DFT results

brownmillerite Sr$_{2}$In$_{2}$O$_{5}$, +1% uniaxial deformation along [001] by HSE06 => calculated band gap 2.3 eV
ZrTiSb2 (R-3m) by LDA => density of states within about 0.2 eV of the Fermi level 0.805 states/eV per atom, mean Fermi velocity 3.562 10⁵ m/s
Sc$_{2}$MoAl$_{2}$Ga (C2/m) by PBEsol+DMFT => largest lasting moment of a d shell in the paramagnet 0.180 μB, largest instantaneous moment of a d shell 1.790 μB, mass enhancement of the quasiparticles 1.054
Ir$_{6}$Cu$_{3}$MgZn$_{2}$ (Cmm2) by SOGGA => density of states within about 0.4 eV of the Fermi level 0.708 states/eV per atom, energy of mixing from Ir2CuZn and Ir2CuMg in the P4mm structure -6.922 meV/atom
NiAl (P3m1) by PBEsol => resistivity at 300 K 16 μΩ cm [experimental value: NiAl (CsCl structure, Pm-3m): resistivity = 9.8 μΩ cm (298 K)]
Cd5S3Te2 (I-4m2), -2.25% uniaxial strain along [001] by HSE06 => lowest optical phonon at the zone centre (negative if imaginary) 31.04 cm⁻¹
SrBeSbH (P3m1), -1.5% uniaxial deformation along [0001] by DD-PBE0 => calculated smallest direct gap 2.710 eV
Zn2STe (R3m) by PBEsol => lowest optical phonon at the zone centre (negative if imaginary) 35.05 cm⁻¹